First-principles data

| Formula | Space group | Functional | Incompressibility [GPa] |
|---|---|---|---|
| In3AlGa2Sb6 | P31m | r2SCAN | 47 |
| tetragonal Ca₂HFCl₂ | P4̄m2 | SevenNet-0+D3(BJ) (machine-learned potential) | 58 |
| monoclinic Ag₃PdAu₂Sn₈ | Pm | PET-MAD-S 1.6 (machine-learned potential) | 67 |
| hexagonal Nb₂Cu₃Al | P6₃/mmc | PBEsol | 177 |